Simulation summary

MS1 predicts that Ag_Mg in Mg4LaY (F-43m) (1 in every 32 substituted) has a mean density of states in a window of roughly ±0.4 eV centred on E_F of 0.943 states/eV per atom. GGA-PBEsol gives neutral V_Rh in IrRh2CoO8 (Cmmm) (cell size N_atoms = 24) a mean density of states in a window of roughly ±0.4 eV centred on E_F of 0.581 states/eV per atom, a degree of spin polarisation around E_F of -0.18 % and a maximum local spin moment of 0.581 μ_B. WC gives Co9Ag7 (P3m1) a mean density of states in a window of roughly ±0.4 eV centred on E_F of 0.850 states/eV per atom, a degree of spin polarisation around E_F of -61.17 % and a maximum local spin moment of 1.773 μ_B. DFT-LDA predicts that Pd_Ni in NiZnAs (F-43m) (1 in every 8 substituted) has a mean density of states in a window of roughly ±0.4 eV centred on E_F of 0.389 states/eV per atom. mBEEF predicts that Pd_Ir in CsCl-type IrAl (1 in every 16 substituted) has a mean density of states in a window of roughly ±0.4 eV centred on E_F of 0.332 states/eV per atom. GGA-PBEsol gives Hf2TaPt9 (P4/mmm) a mean density of states in a window of roughly ±0.4 eV centred on E_F of 0.617 states/eV per atom. r²SCAN gives neutral P_i in YRh3P (I4mm) (cell size N_atoms = 25) a mean density of states in a window of roughly ±0.4 eV centred on E_F of 0.470 states/eV per atom. OFR2 gives Nb12Al3Sn (Pmmm) a mean density of states in a window of roughly ±0.4 eV centred on E_F of 1.182 states/eV per atom. OFR2 predicts that Mn_Sb (site 3 of 3) in hexagonal Sb2Te (P-3m1) (1 in every 24 substituted) has a mean density of states in a window of roughly ±0.4 eV centred on E_F of 0.227 states/eV per atom, a degree of spin polarisation around E_F of 20.81 %, a cell spin magnetic moment of 4.397 μ_B and a maximum local spin moment of 4.048 μ_B. GGA-PBEsol predicts that Zr3PdCu2Al3 (P31m) has a mean density of states in a window of roughly ±0.4 eV centred on E_F of 0.561 states/eV per atom. r²SCAN gives neutral V_C in Ti2AlC (R-3m) (cell size N_atoms = 28) a mean density of states in a window of roughly ±0.4 eV centred on E_F of 0.524 states/eV per atom. GGA-PBEsol predicts that ordered Ta1.25Nb0.75MnIn (I4mm) has a mean density of states in a window of roughly ±0.4 eV centred on E_F of 0.727 states/eV per atom and an alloy formation enthalpy from the P4/mmm parent compounds Nb2MnIn and Ta2MnIn of -0.572 meV atom⁻¹. WC gives TaTi3C4 (Pm-3m) a mean density of states in a window of roughly ±0.4 eV centred on E_F of 0.264 states/eV per atom. WC gives Sr_La (11-fold site) in La5Ni5Cu2 (C2/m) (1 in every 15 substituted) a mean density of states in a window of roughly ±0.4 eV centred on E_F of 0.699 states/eV per atom. AM05 predicts that FeSi-type TcSi has a mean density of states in a window of roughly ±0.4 eV centred on E_F of 0.690 states/eV per atom. r2SCAN+D3(BJ)-ATM gives Y3AgGa12 (P4/mmm) a mean density of states in a window of roughly ±0.4 eV centred on E_F of 0.315 states/eV per atom. DFT-LDA predicts that Ni5AsTeSe (Cmcm) has a mean density of states in a window of roughly ±0.4 eV centred on E_F of 0.756 states/eV per atom. HSE gives BaPt4In (F-43m) (remark: doubtful) a mean density of states in a window of roughly ±0.4 eV centred on E_F of 0.270 states/eV per atom. HSE03 predicts that neutral O_i in MgY3N (Pm-3m) (cell size N_atoms = 40) has a mean density of states in a window of roughly ±0.4 eV centred on E_F of 0.656 states/eV per atom. GGA-PBEsol predicts that Ga_Al in Ag2CuAl (P4mm) (1 in every 8 substituted) has a mean density of states in a window of roughly ±0.4 eV centred on E_F of 0.251 states/eV per atom. TPSS predicts that RuIn2 (P4/mmm) has a mean density of states in a window of roughly ±0.4 eV centred on E_F of 0.485 states/eV per atom. rev-vdW-DF2 gives CaLa2Cu3 (P4/mmm) a mean density of states in a window of roughly ±0.4 eV centred on E_F of 0.883 states/eV per atom. r2SCAN+SOC predicts that neutral V_Sc in L12 ScIr3 (cell size N_atoms = 32) has a mean density of states in a window of roughly ±0.4 eV centred on E_F of 0.883 states/eV per atom. WC predicts that Hg_Al in Ni5Al (P-62m) (1 in every 6 substituted) has a mean density of states in a window of roughly ±0.4 eV centred on E_F of 1.484 states/eV per atom, a degree of spin polarisation around E_F of -22.48 %, a cell spin magnetic moment of 5.994 μ_B and a maximum local spin moment of 0.232 μ_B.